Relaxed structures from a DFT study of an O vacancy near the interface of SiO2 on the polar faces of 4H-SiC (model 3)

They can include metastable forms and reference structures, such as a clean host or a free molecule. Learned potentials proposed many of the starting structures, and made any amorphous part.

A reaction's end (C91H10O61Si119), relaxed in r2SCAN:
281
Lattice="11.0972 0 0 -0.4268 11.089 0 -0.2774 0.1456 26.3739" pbc="T T T"
C 4.121 4.495 0.59
C 3.274 7.485 0.579
C 0.037 0.055 0.739
C 8.031 0.789 0.663
C 5.029 1.527 0.691
C 1.958 2.186 0.745
C 10.129 3.014 0.721
C 7.136 3.766 0.668
C 1.153 5.223 0.736
C 6.312 6.711 0.75
C 5.507 9.646 0.666
C 9.298 5.969 0.784
C 0.333 8.175 0.783
C 8.509 8.985 0.813
C 2.415 10.412 0.832
Si 3.715 2.753 1.226
Si 9.771 1.265 1.266
Si 6.738 2.029 1.301
Si 0.726 3.5 1.328
Si 8.849 4.245 1.313
Si 5.848 4.983 1.292
Si 2.866 5.74 1.254
Si 8.029 7.206 1.335
Si 5.012 7.942 1.291
Si 4.189 10.886 1.274
Si -0.105 6.458 1.36
Si 2.029 8.659 1.365
Si 10.229 9.448 1.398
Si 7.173 10.185 1.361
Si 1.624 0.545 1.612
C 9.731 1.278 3.193
C 6.729 2.024 3.192
C 3.724 2.764 3.157
C 0.748 3.501 3.223
C 8.856 4.239 3.209
C 5.86 4.983 3.185
C 2.886 5.732 3.169
C -0.095 6.462 3.244
C 8.018 7.219 3.222
C 5.011 7.943 3.19
C 7.166 10.165 3.233
C 4.17 10.89 3.191
C 2.041 8.668 3.253
C 10.179 9.428 3.277
C 1.616 0.545 3.403
Si 6.303 0.301 3.842
Si 8.441 2.512 3.83
Si 5.439 3.259 3.812
Si 2.461 4.004 3.821
Si 7.578 5.478 3.83
Si 4.585 6.218 3.824
Si 6.725 8.434 3.842
Si 3.346 1.051 3.879
Si 0.313 1.796 3.9
Si 10.567 4.739 3.855
Si 1.613 6.946 3.865
Si 9.728 7.699 3.874
Si 3.745 9.171 3.855
Si 0.77 9.888 3.94
Si 8.881 10.655 3.867
C 6.305 0.298 5.737
C 8.441 2.515 5.731
C 5.446 3.26 5.715
C 2.466 4.004 5.728
C 7.581 5.479 5.729
C 4.59 6.22 5.724
C 6.725 8.431 5.738
C 3.334 1.049 5.767
C 0.325 1.791 5.782
C 10.576 4.744 5.751
C 1.616 6.954 5.761
C 9.724 7.698 5.766
C 3.744 9.176 5.753
C 0.765 9.904 5.815
C 8.874 10.65 5.761
Si 6.728 2.026 6.347
Si 5.87 4.988 6.347
Si 1.616 0.557 6.403
Si 9.718 1.288 6.382
Si 3.746 2.778 6.367
Si 0.762 3.518 6.383
Si 8.868 4.247 6.355
Si 2.892 5.725 6.375
Si -0.091 6.469 6.389
Si 8.012 7.204 6.367
Si 5.018 7.939 6.37
Si 2.046 8.673 6.41
Si 10.148 9.418 6.412
Si 7.161 10.152 6.369
Si 4.176 10.898 6.382
C 6.727 2.024 8.23
C 8.877 4.254 8.238
C 5.868 4.99 8.236
C 1.612 0.559 8.299
C 9.723 1.285 8.258
C 3.74 2.778 8.251
C 0.768 3.519 8.274
C 2.889 5.73 8.269
C -0.083 6.481 8.282
C 8.02 7.208 8.253
C 5.015 7.937 8.261
C 2.042 8.679 8.302
C 10.152 9.424 8.304
C 7.164 10.144 8.257
C 4.169 10.896 8.265
Si 7.162 3.759 8.837
Si 10.996 0.062 8.933
Si 8.013 0.787 8.862
Si 5.01 1.542 8.873
Si 2.047 2.288 8.921
Si 10.153 3.01 8.875
Si 4.159 4.495 8.892
Si 1.187 5.246 8.917
Si 9.306 5.985 8.885
Si 6.315 6.717 8.872
Si 3.312 7.444 8.93
Si 8.451 8.921 8.926
Si 5.452 9.662 8.886
Si 2.464 10.407 8.922
Si 0.337 8.203 8.954
C 8.006 0.776 10.733
C 7.168 3.763 10.701
C -0.108 0.072 10.845
C 5 1.543 10.757
C 2.051 2.296 10.831
C 10.154 3.001 10.755
C 4.151 4.498 10.79
C 1.183 5.252 10.82
C 9.325 5.992 10.772
C 6.325 6.722 10.752
C 3.304 7.442 10.846
C 8.465 8.914 10.844
C 5.45 9.656 10.771
C 2.461 10.414 10.819
C 0.344 8.22 10.88
Si 6.728 2.03 11.286
Si 8.887 4.255 11.315
Si 5.882 4.993 11.315
Si 1.611 0.565 11.448
Si 9.669 1.3 11.423
Si 0.746 3.525 11.415
Si 8.032 7.168 11.445
Si 5.032 7.927 11.399
Si 7.161 10.146 11.392
Si 4.18 10.898 11.393
Si 3.767 2.786 11.474
Si 2.877 5.711 11.49
Si -0.079 6.489 11.476
Si 2.055 8.711 11.515
Si 10.162 9.45 11.536
C 6.724 2.012 13.097
C 8.914 4.269 13.137
C 5.866 4.999 13.131
C 1.615 0.613 13.329
C 9.614 1.312 13.34
C 0.716 3.533 13.294
C 5.042 7.894 13.273
C 7.147 10.124 13.268
C 4.202 10.895 13.273
C -0.054 6.503 13.399
C 8.039 7.125 13.375
C 3.803 2.793 13.461
C 2.871 5.688 13.461
C 2.099 8.74 13.463
C 10.165 9.481 13.513
Si 6.33 0.348 13.775
Si 0.237 1.811 13.83
Si 3.371 1.034 13.917
Si 8.292 2.667 13.861
Si 5.658 3.314 13.899
Si 10.522 4.772 13.894
Si 7.546 5.279 13.891
Si 4.644 6.153 13.874
Si 6.752 8.367 13.855
Si 9.725 7.7 14.036
Si 3.873 9.175 13.973
Si 8.782 10.68 14.003
Si 2.392 3.916 14.059
Si 1.657 7.012 14.063
Si 0.84 10.037 14.164
C 7.175 3.74 15.116
O 6.44 0.572 15.393
O 0.049 1.866 15.438
O 3.407 0.796 15.534
O 10.227 4.821 15.526
O 4.881 5.961 15.485
H 9.709 7.656 15.52
O 6.721 8.273 15.483
O 4.242 9.155 15.605
O 8.456 10.709 15.637
O 2.042 3.6 15.687
O 1.749 7.216 15.708
H 7.183 3.732 16.201
Si 0.994 2.604 16.517
Si 5.563 8.764 16.506
Si 1.869 11.147 16.478
Si 7.107 11.131 16.458
Si 10.52 4.849 17.113
Si 4.731 6.064 17.081
O 1.648 1.352 17.283
Si 1.865 6.731 17.252
O 6.308 9.975 17.29
O 7.908 1.237 17.459
O -0.008 3.386 17.52
O 0.613 5.814 17.525
O 3.196 5.87 17.486
O 5.221 7.553 17.52
H 9.901 10.25 17.719
O 2.606 10.421 17.733
O 5.539 4.885 17.809
O 9.322 5.468 18.016
H 10.098 10.552 18.369
O 1.816 7.809 18.455
Si 7.604 1.681 18.962
O 7.04 3.192 19.034
Si 5.718 4.103 19.21
Si 9.605 6.237 19.443
O 10.485 7.618 19.429
Si 2.551 10.495 19.356
O 4.453 3.162 19.583
O 6.532 0.68 19.668
Si 0.884 8.188 19.738
O 8.995 1.617 19.79
O 3.832 9.608 19.847
O 1.15 9.797 19.854
O 3.061 0.918 19.968
O 8.148 6.637 19.997
O 10.398 5.136 20.35
O 5.944 5.201 20.374
O 5.861 7.855 20.5
Si 3.822 2.158 20.701
Si 6.75 6.539 20.793
Si 4.75 8.929 20.997
O 1.306 7.587 21.193
Si 6.26 0.592 21.276
Si 9.034 1.686 21.399
O 4.995 1.527 21.629
O 2.894 3.031 21.696
O 5.554 10.15 21.719
Si 10.347 4.479 21.825
O 9.395 3.178 21.863
O 10.113 0.65 21.998
O 7.579 1.223 21.977
O 3.771 8.14 22.003
O 2.794 5.686 22.08
Si 2.45 7.26 22.293
O 0.69 4.13 22.44
O 7.105 6.394 22.371
Si 2.297 4.232 22.597
O 9.647 5.57 22.768
O 8.745 9.629 23.253
Si 8.258 5.999 23.425
Si 9.502 11.052 23.441
O 2.014 7.585 23.857
O -0.124 11.023 24.107
O 2.726 4.161 24.177
O 8.668 7.275 24.31
Si 8.06 8.738 24.42
O 9.029 0.826 24.459
O 7.779 4.906 24.488
O 6.454 8.617 24.517
O 5.289 4.133 24.598
O 7.146 2.428 24.657
O 4.074 6.397 24.744
O 3.963 9.104 24.673
O 5.958 11.103 24.657
Si 3.169 7.726 25.043
Si 3.918 4.813 25.09
Si 7.592 0.989 25.184
Si 6.765 3.877 25.189
Si 5.384 9.673 25.183
Si 0.824 0.394 25.556
O 1.364 1.969 25.697
O 8.544 9.438 25.787
O 1.748 10.549 25.78
H 4.759 1.656 25.965
H 9.886 3.184 25.996
H 0.82 5.362 26.01
H 6.054 6.856 26.028
H 9.055 6.129 26.07
H 0.055 8.332 26.059

A reaction's end (C91H10O61Si119), relaxed in r2SCAN:
281
Lattice="11.0972 0 0 -0.4268 11.089 0 -0.2774 0.1456 26.3739" pbc="T T T"
C 4.125 4.515 0.611
C 3.269 7.501 0.578
C 0.036 0.062 0.735
C 8.033 0.801 0.657
C 5.025 1.535 0.682
C 1.957 2.194 0.735
C 10.126 3.021 0.712
C 7.128 3.774 0.666
C 1.151 5.231 0.73
C 6.309 6.718 0.748
C 5.511 9.658 0.664
C 9.293 5.976 0.775
C 0.329 8.181 0.776
C 8.508 8.993 0.801
C 2.413 10.419 0.83
Si 3.713 2.763 1.22
Si 9.77 1.273 1.261
Si 6.733 2.036 1.294
Si 0.722 3.507 1.317
Si 8.844 4.25 1.304
Si 5.848 4.993 1.301
Si 2.86 5.753 1.257
Si 8.025 7.213 1.326
Si 5.01 7.952 1.286
Si 4.186 10.893 1.267
Si -0.11 6.464 1.351
Si 2.023 8.668 1.362
Si 10.225 9.454 1.39
Si 7.173 10.195 1.353
Si 1.622 0.554 1.606
C 3.715 2.764 3.15
C 9.722 1.28 3.185
C 6.718 2.024 3.183
C 0.739 3.501 3.212
C 8.846 4.239 3.199
C 5.852 4.984 3.186
C 2.875 5.735 3.167
C -0.106 6.462 3.235
C 8.009 7.22 3.212
C 5.002 7.945 3.183
C 2.03 8.669 3.248
C 7.158 10.167 3.224
C 4.161 10.892 3.182
C 10.168 9.429 3.267
C 1.606 0.547 3.395
Si 6.292 0.301 3.832
Si 8.43 2.511 3.821
Si 5.428 3.257 3.806
Si 2.449 4.003 3.813
Si 10.556 4.737 3.844
Si 7.569 5.477 3.823
Si 4.575 6.218 3.818
Si 6.716 8.435 3.831
Si 3.734 9.172 3.845
Si 3.335 1.05 3.87
Si 0.302 1.796 3.891
Si 1.6 6.946 3.857
Si 9.717 7.698 3.862
Si 0.757 9.889 3.929
Si 8.871 10.655 3.857
C 6.287 0.292 5.726
C 8.422 2.508 5.721
C 5.429 3.25 5.708
C 2.449 3.994 5.718
C 10.559 4.734 5.739
C 7.566 5.47 5.718
C 4.574 6.213 5.715
C 1.598 6.947 5.749
C 6.71 8.426 5.725
C 3.728 9.171 5.739
C 8.855 10.645 5.749
C 3.316 1.041 5.757
C 0.306 1.784 5.771
C 9.707 7.691 5.753
C 0.747 9.898 5.801
Si 6.71 2.017 6.341
Si 8.85 4.237 6.345
Si 5.853 4.978 6.335
Si 1.596 0.549 6.39
Si 9.698 1.281 6.371
Si 3.727 2.767 6.357
Si 0.743 3.508 6.373
Si 2.874 5.714 6.359
Si -0.11 6.458 6.372
Si 7.994 7.194 6.35
Si 5.003 7.933 6.354
Si 2.027 8.666 6.391
Si 10.128 9.411 6.395
Si 7.141 10.147 6.356
Si 4.158 10.89 6.369
C 9.697 1.272 8.247
C 6.704 2.007 8.227
C 3.715 2.759 8.241
C 8.854 4.236 8.229
C 5.845 4.973 8.222
C 2.865 5.71 8.249
C 7.993 7.189 8.232
C 4.996 7.926 8.24
C 7.135 10.136 8.245
C 1.585 0.546 8.284
C 0.743 3.501 8.264
C -0.109 6.461 8.26
C 2.018 8.667 8.277
C 10.123 9.411 8.284
C 4.145 10.884 8.251
Si 7.137 3.741 8.829
Si 10.967 0.05 8.916
Si 7.994 0.774 8.863
Si 4.985 1.525 8.868
Si 2.021 2.271 8.913
Si 10.128 2.991 8.871
Si 4.135 4.474 8.875
Si 1.161 5.225 8.899
Si 9.28 5.967 8.866
Si 6.287 6.699 8.853
Si 3.292 7.428 8.893
Si 0.309 8.183 8.918
Si 8.414 8.903 8.893
Si 5.423 9.649 8.874
Si 2.439 10.395 8.9
C 7.989 0.76 10.746
C 7.137 3.738 10.694
C 6.288 6.696 10.731
C 4.972 1.519 10.757
C 2.018 2.271 10.827
C 10.125 2.978 10.755
C 4.122 4.466 10.769
C 1.152 5.222 10.799
C 9.292 5.966 10.752
C 3.282 7.418 10.789
C 0.308 8.193 10.83
C 8.409 8.885 10.793
C 5.412 9.641 10.762
C 2.43 10.396 10.792
C 10.527 11.141 10.825
Si 6.7 2.007 11.29
Si 8.853 4.231 11.306
Si 5.847 4.967 11.299
Si 1.575 0.54 11.433
Si 0.712 3.498 11.418
Si 2.853 5.694 11.437
Si -0.109 6.464 11.441
Si 7.992 7.141 11.415
Si 4.996 7.904 11.375
Si 2.032 8.676 11.44
Si 7.125 10.123 11.377
Si 4.139 10.879 11.395
Si 9.659 1.284 11.451
Si 3.733 2.757 11.471
Si 10.095 9.413 11.452
C 6.692 1.981 13.104
C 8.875 4.24 13.128
C 5.825 4.967 13.117
C 1.564 0.547 13.318
C 0.683 3.505 13.308
C 7.991 7.089 13.343
C 4.997 7.869 13.251
C 2.065 8.692 13.345
C 7.104 10.098 13.253
C 4.15 10.874 13.29
C 9.619 1.298 13.427
C 2.85 5.682 13.37
C -0.086 6.477 13.364
C 10.067 9.423 13.357
C 3.75 2.755 13.472
Si 6.289 0.317 13.777
Si 4.604 6.127 13.847
Si 6.708 8.335 13.831
Si 0.267 1.779 13.922
Si 8.257 2.646 13.878
Si 5.615 3.284 13.897
Si 10.478 4.758 13.881
Si 7.504 5.251 13.873
Si 0.714 9.895 13.923
Si 3.294 0.983 13.953
Si 2.375 3.961 13.997
Si 1.641 6.989 13.982
Si 9.677 7.673 13.968
Si 3.816 9.144 13.955
Si 8.746 10.634 13.984
C 7.132 3.725 15.113
O 6.424 0.52 15.397
H 0.678 9.828 15.389
O 10.123 4.869 15.506
O 4.784 5.9 15.464
H 9.685 7.699 15.452
O 6.665 8.211 15.456
O 3.283 0.749 15.57
O 0.379 1.852 15.56
O 2.051 3.902 15.636
O 1.848 7.23 15.606
O 4.186 9.109 15.594
O 8.435 10.618 15.627
H 7.137 3.724 16.198
Si 5.51 8.697 16.485
Si 7.086 11.044 16.453
Si 1.154 2.877 16.563
Si 2.551 0.544 16.995
H 0.933 10.798 16.954
Si 10.474 4.998 17.08
Si 4.655 5.995 17.066
Si 1.874 6.822 17.17
O 6.273 9.893 17.277
O 0.513 6.061 17.4
O 7.889 1.131 17.475
O 2.124 2.03 17.525
O 0.025 3.574 17.49
O 3.117 5.86 17.502
O 5.179 7.478 17.496
O 5.439 4.793 17.787
O 9.325 5.579 18.07
O 3.133 10.976 18.063
O 1.895 7.965 18.319
Si 7.609 1.63 18.964
O 7.06 3.151 18.969
Si 5.765 4.093 19.207
O -0.48 7.738 19.421
Si 9.715 6.37 19.468
Si 2.74 10.645 19.596
Si 1.028 8.319 19.66
O 6.543 0.684 19.756
O 9.026 1.563 19.75
O 4.54 3.188 19.762
O 1.274 9.932 19.766
O 8.293 6.795 20.084
O 3.897 9.615 20.055
O 6.11 5.263 20.262
O 3.122 0.963 20.395
O 10.521 5.277 20.373
O 5.972 7.914 20.529
Si 6.859 6.591 20.784
Si 3.957 2.235 20.947
O 1.52 7.735 21.105
Si 4.882 8.942 21.136
Si 6.364 0.621 21.382
Si 9.136 1.695 21.351
O 9.48 3.214 21.715
O 5.171 1.611 21.821
Si 10.406 4.526 21.8
O 5.668 10.181 21.846
O 3.043 3.11 21.926
O 10.209 0.684 22.002
O 7.717 1.241 22.006
O 2.793 5.735 22.105
O 3.951 8.09 22.134
Si 2.54 7.322 22.296
O 0.726 4.139 22.444
O 7.127 6.37 22.369
Si 2.31 4.31 22.691
O 9.661 5.537 22.795
O 8.734 9.671 23.239
Si 8.274 6 23.433
Si 9.518 11.079 23.434
O 2.037 7.643 23.842
O -0.117 11.003 24.114
O 2.661 4.284 24.284
O 8.69 7.302 24.28
Si 8.066 8.759 24.403
O 9.057 0.863 24.46
O 7.763 4.937 24.509
O 6.459 8.626 24.512
O 5.266 4.15 24.605
O 7.146 2.449 24.651
O 3.966 9.15 24.687
O 5.987 11.116 24.654
O 4.103 6.447 24.766
Si 3.177 7.767 25.046
Si 3.925 4.869 25.133
Si 7.612 1.013 25.178
Si 6.749 3.892 25.189
Si 5.401 9.692 25.184
Si 0.826 0.394 25.556
O 1.366 1.969 25.688
O 8.547 9.451 25.776
O 1.748 10.549 25.78
H 4.754 1.662 25.956
H 9.881 3.187 25.987
H 0.825 5.37 26.005
H 6.05 6.859 26.027
H 9.052 6.136 26.061
H 0.051 8.339 26.052

A reaction's end (C91H10O61Si119), relaxed in HSE06:
281
Lattice="11.0972 0 0 -0.4268 11.089 0 -0.2774 0.1456 26.3739" pbc="T T T"
C 4.113 4.491 0.604
C 3.272 7.483 0.59
C 8.029 0.789 0.68
C 5.026 1.526 0.71
C 10.126 3.014 0.74
C 7.131 3.766 0.683
C 5.503 9.645 0.685
C 0.035 0.056 0.756
C 1.953 2.183 0.757
C 1.149 5.221 0.753
C 9.293 5.97 0.799
C 6.308 6.711 0.768
C 0.331 8.174 0.8
C 8.51 8.98 0.823
C 2.408 10.413 0.837
Si 3.71 2.751 1.245
Si 9.769 1.266 1.284
Si 6.734 2.029 1.317
Si 0.723 3.499 1.348
Si 8.845 4.245 1.329
Si 5.842 4.982 1.305
Si 2.862 5.739 1.269
Si 5.007 7.941 1.307
Si 4.184 10.885 1.29
Si -0.108 6.458 1.376
Si 8.025 7.206 1.356
Si 2.028 8.659 1.378
Si 10.227 9.448 1.415
Si 7.172 10.183 1.374
Si 1.622 0.545 1.629
C 9.729 1.278 3.206
C 6.727 2.024 3.204
C 3.721 2.763 3.171
C 0.746 3.501 3.238
C 8.853 4.24 3.221
C 5.856 4.982 3.196
C 2.884 5.733 3.181
C 8.015 7.218 3.238
C 5.008 7.943 3.203
C 7.166 10.164 3.245
C 4.168 10.89 3.203
C -0.098 6.462 3.258
C 2.041 8.668 3.264
C 10.177 9.428 3.29
C 1.614 0.545 3.418
Si 8.44 2.512 3.84
Si 5.436 3.258 3.822
Si 2.459 4.005 3.832
Si 7.575 5.477 3.84
Si 4.583 6.218 3.834
Si 6.301 0.3 3.85
Si 3.345 1.051 3.89
Si 0.311 1.796 3.911
Si 10.565 4.739 3.865
Si 1.611 6.947 3.874
Si 9.726 7.699 3.884
Si 6.722 8.434 3.852
Si 3.743 9.171 3.865
Si 0.769 9.888 3.95
Si 8.88 10.655 3.877
C 6.304 0.297 5.742
C 8.441 2.516 5.737
C 5.445 3.26 5.72
C 2.466 4.006 5.734
C 7.58 5.479 5.735
C 4.589 6.221 5.73
C 6.724 8.431 5.745
C 3.333 1.05 5.774
C 0.324 1.792 5.789
C 10.576 4.745 5.757
C 1.615 6.955 5.766
C 9.723 7.699 5.773
C 3.743 9.177 5.759
C 0.765 9.904 5.822
C 8.873 10.651 5.767
Si 6.727 2.027 6.349
Si 5.869 4.988 6.35
Si 1.615 0.557 6.407
Si 9.717 1.288 6.385
Si 3.745 2.779 6.37
Si 0.762 3.519 6.387
Si 8.867 4.248 6.357
Si 2.892 5.726 6.378
Si -0.091 6.47 6.391
Si 8.011 7.205 6.369
Si 5.017 7.94 6.373
Si 2.045 8.673 6.414
Si 10.148 9.419 6.415
Si 7.16 10.152 6.371
Si 4.176 10.898 6.385
C 6.726 2.025 8.229
C 3.74 2.78 8.25
C 8.878 4.255 8.236
C 5.868 4.992 8.235
C 1.612 0.56 8.299
C 9.723 1.286 8.258
C 0.769 3.521 8.274
C 2.889 5.731 8.268
C -0.082 6.483 8.281
C 8.021 7.21 8.252
C 5.015 7.938 8.261
C 2.042 8.681 8.303
C 10.153 9.425 8.305
C 7.164 10.144 8.257
C 4.169 10.897 8.265
Si 7.163 3.76 8.831
Si 10.996 0.063 8.931
Si 8.014 0.787 8.857
Si 5.01 1.543 8.869
Si 2.048 2.29 8.919
Si 10.153 3.01 8.871
Si 4.158 4.496 8.889
Si 1.188 5.247 8.915
Si 9.307 5.987 8.88
Si 6.316 6.719 8.867
Si 3.312 7.445 8.929
Si 8.453 8.922 8.924
Si 5.452 9.662 8.883
Si 2.464 10.408 8.919
Si 0.337 8.204 8.953
C 8.008 0.777 10.724
C 5.001 1.544 10.749
C 10.156 3.002 10.746
C 7.17 3.764 10.691
C 6.328 6.724 10.742
C -0.107 0.075 10.84
C 2.053 2.298 10.825
C 4.151 4.499 10.782
C 1.184 5.254 10.813
C 9.329 5.995 10.763
C 3.305 7.444 10.841
C 8.469 8.915 10.838
C 5.452 9.657 10.764
C 2.463 10.415 10.813
C 0.347 8.223 10.875
Si 6.729 2.031 11.27
Si 8.89 4.257 11.301
Si 5.883 4.995 11.298
Si 1.613 0.568 11.438
Si 9.67 1.302 11.413
Si 0.747 3.528 11.404
Si 8.034 7.168 11.434
Si 5.034 7.927 11.387
Si 7.163 10.147 11.38
Si 4.182 10.9 11.383
Si 3.769 2.788 11.467
Si 2.878 5.713 11.483
Si -0.077 6.491 11.467
Si 2.058 8.713 11.509
Si 10.165 9.453 11.529
C 6.725 2.012 13.077
C 8.92 4.271 13.12
C 5.867 5.002 13.111
C 1.617 0.618 13.316
C 9.612 1.317 13.327
C 0.717 3.538 13.28
C 5.044 7.893 13.258
C 7.151 10.124 13.253
C 4.206 10.896 13.261
C 3.81 2.796 13.449
C -0.051 6.507 13.386
C 8.042 7.121 13.358
C 2.872 5.69 13.45
C 2.102 8.745 13.453
C 10.171 9.486 13.502
Si 6.336 0.35 13.758
Si 0.238 1.816 13.811
Si 8.292 2.671 13.838
Si 6.756 8.366 13.834
Si 3.374 1.036 13.903
Si 5.663 3.316 13.875
Si 10.524 4.777 13.881
Si 7.548 5.278 13.867
Si 4.647 6.153 13.857
Si 2.395 3.916 14.041
Si 9.726 7.703 14.018
Si 3.88 9.177 13.958
Si 8.785 10.683 13.987
Si 1.658 7.017 14.051
Si 0.845 10.043 14.152
C 7.176 3.743 15.086
O 6.453 0.576 15.373
O 0.044 1.874 15.416
O 3.407 0.792 15.517
O 10.228 4.83 15.513
O 4.887 5.954 15.465
H 9.704 7.66 15.5
O 6.733 8.269 15.458
O 4.256 9.151 15.585
O 8.462 10.71 15.619
O 2.044 3.595 15.664
O 1.743 7.226 15.695
H 7.181 3.736 16.17
Si 7.114 11.128 16.438
Si 0.993 2.606 16.491
Si 5.577 8.757 16.479
Si 1.863 11.147 16.452
Si 10.529 4.855 17.098
Si 4.736 6.062 17.058
Si 1.865 6.742 17.238
O 1.637 1.349 17.251
O 6.318 9.968 17.261
O 7.91 1.227 17.448
O 0 3.392 17.497
O 0.623 5.816 17.507
O 3.201 5.891 17.463
O 5.241 7.545 17.492
O 2.582 10.424 17.718
O 5.527 4.875 17.79
H 9.809 10.154 17.807
O 9.339 5.471 18.012
O 1.812 7.808 18.449
H 9.981 10.519 18.432
Si 7.602 1.673 18.946
O 7.034 3.181 19.008
Si 5.718 4.099 19.191
Si 2.544 10.499 19.34
Si 9.607 6.243 19.439
O 10.492 7.616 19.43
O 4.454 3.167 19.579
O 6.528 0.679 19.651
Si 0.888 8.19 19.736
O 8.988 1.602 19.78
O 3.823 9.612 19.835
O 1.149 9.798 19.845
O 3.055 0.923 19.951
O 8.147 6.657 19.972
O 5.96 5.202 20.344
O 10.378 5.147 20.363
O 5.851 7.851 20.491
Si 3.817 2.16 20.689
Si 6.754 6.542 20.771
Si 4.745 8.931 20.979
O 1.315 7.597 21.191
Si 6.254 0.592 21.256
Si 9.03 1.671 21.388
O 4.986 1.52 21.61
O 2.898 3.037 21.689
O 5.553 10.151 21.694
O 9.414 3.156 21.843
Si 10.345 4.468 21.825
O 10.094 0.631 22.004
O 7.569 1.228 21.958
O 3.771 8.148 21.993
O 2.792 5.693 22.082
O 7.116 6.383 22.345
Si 2.455 7.267 22.292
O 0.695 4.133 22.426
Si 2.299 4.236 22.591
O 9.634 5.527 22.794
O 8.768 9.617 23.28
Si 8.244 5.986 23.422
Si 9.498 11.051 23.456
O 2.03 7.588 23.858
O -0.129 11.054 24.123
O 2.722 4.162 24.171
O 8.657 7.263 24.3
Si 8.07 8.729 24.437
O 9.011 0.81 24.47
O 7.737 4.916 24.491
O 6.465 8.631 24.538
O 5.27 4.105 24.623
O 7.151 2.43 24.676
O 3.973 9.092 24.69
O 5.945 11.107 24.685
O 4.071 6.385 24.763
Si 3.907 4.802 25.102
Si 3.175 7.718 25.052
Si 7.583 0.989 25.203
Si 6.752 3.873 25.204
Si 5.387 9.672 25.205
Si 0.821 0.404 25.576
O 1.362 1.973 25.73
O 8.556 9.405 25.813
O 1.742 10.561 25.804
H 4.755 1.655 25.986
H 9.884 3.184 26.017
H 0.816 5.359 26.03
H 6.051 6.859 26.048
H 9.046 6.135 26.084
H 0.051 8.331 26.078
